Ti_Hf–Al_Hf in ferroelectric orthorhombic HfO2 (minimum-energy configuration at every charge state) was studied in DD-r2SCAN (remark: the pair may not be bound; not checked against measurements), where its V_rel (q = -2, E_F = VBM) equals -0.4 Å^3 and its relaxation volume in charge state -2 with the Fermi level at the conduction band minimum equals -4.1 Å^3.